Simulation summary

Formula & Symmetry & Case & Theory & Remark & Result \\
\hline
ScBi4Se7 & P-3m1 & - & vdW-DF3-opt1 & doubtful: it includes the strain energy of another functional's geometry & formation energy per atom -0.58 eV per atom \\
trigonal Ca$_2$PbCl$_6$ (calcium lead chloride) & P$\bar{3}$1m & +1.5% biaxial strain in the (0001) plane & rev-vdW-DF2 & - & cell volume per atom 29.3 Å3/atom \\